{"formula": "low-density a-InGaZnO4 (ρ = 4.75 g/cm³)", "case": "In atom (bonded to 5 O; 3.90 Å from the defect) at an O vacancy (charge +2; the missing O was bonded to 2 In and 1 Zn; nearest metals In at 2.5 Å, Zn at 2.6 Å, In at 2.7 Å, Ga at 3.3 Å and Ga at 3.6 Å)", "xc": "r²SCAN", "remark": "not checked against measurements; a learned potential made the glass; the structure isn't a minimum in HSE06; includes a lasting rearrangement of the glass; without the cell's charged background, about 0.2 eV higher per unit of positive charge; with the core hole its sign may differ", "initial-state In 1s binding-energy shift (relative to its element's mean in the defect-free film) [eV]": 0.13, "initial-state In 1s binding-energy shift (relative to the same atom without the defect) [eV]": 0.16}